DFT results

1. Cs2MgBr2Cl2 (I4/mmm): MS2 (remark: doubtful: it includes the strain energy of another functional's geometry) energy relative to the composition-weighted average of Cs2MgCl4 and Cs2MgBr4 in their I4/mmm forms -12.14 meV/atom